First-principles data

We ran r2SCAN on a neutral missing calcium atom (v_Ca) (site 3 of 3) in BiCa4NSe (space group Cmcm) (28-atom cell, from the pure elements) and found that its formation energy is 4.1 eV.